clean Si(100)-p(2×2) with buckled dimers, band of the rock of CH2 bonded to C and N (mixed with the rock of CH3 bonded to C; 4 modes per cell) at the reacting site after the step Hf(NEtMe)4 → Hf(NEtMe)3* + NEtMe*, 1.2 nm² cell; DFT (PBEsol) (remark: the product may have lower forms); intensity-weighted average harmonic wavenumber 764 cm-1
bare NiSi (010) substrate (Pnma axes, b < a, c), N atom (bonded to O, and to Si and Ni of the surface) of intact adsorbed NO, coverage 0.89 per nm²; r²SCAN on r²SCAN+rVV10 geometries (remark: the thin slab distorts; the surface is metastable, as it has a lower form; at best metastable, as a reacted form is lower); ground-state q_Bader(N) -0.93 e; Bader charge on N in the core-hole state, including the charge of the hole -0.88 e; ΔN_Bader of the adsorbate (core-hole state minus ground state, overestimates charge transfer) 0.77
gaseous Sb(OMe)3, name: trimethoxoantimony; r²SCAN-D4//ωB97X-D3(BJ) (remark: not checked against measurements); ionisation energy (vertical) 9.11 eV; AIE 8.84 eV; adiabatic electron affinity 0.37 eV; anion VDE 1.93 eV
intermediate in the gas-phase ligand-exchange reaction B(CH3)3 + BH3 → BH(CH3)2 + BH2CH3, singlet, with both the old and the new bonds; PBE0-D3(BJ)//ωB97X-D3(BJ) (remark: not checked against measurements); enthalpy relative to the separated reactants at 298 K -95.2 kJ mol⁻¹